First-principles data

When tricarbonyl(cycloheptatriene)molybdenum adsorbed on a full inhibitor layer of butylphosphonic acid (bound by BuPO3H2 + OH* → PC4H10O3* + H2O; 3.4 per nm²), less one molecule per cell, on amorphous SiO2 surface with an OH density of 4.1 nm⁻² (supercell area of 1.45 nm²) is calculated with transition-state theory on HSE06-D3(BJ)//r²SCAN+rVV10 (remark: not checked against measurements; one patch of a glass that a learned potential made; the slab has a lower form; with estimated vibrations), the Arrhenius activation energy for molecular desorption (250 °C) is 0.60 eV, the base-10 logarithm of the rate constant for desorption of the intact molecule in s⁻¹ at 150 °C is 10.8, the base-10 logarithm of the rate constant for desorption of the intact molecule in s⁻¹ at 250 °C is 12.1 and the base-10 logarithm of the rate constant for desorption of the intact molecule in s⁻¹ at 350 °C is 13.1.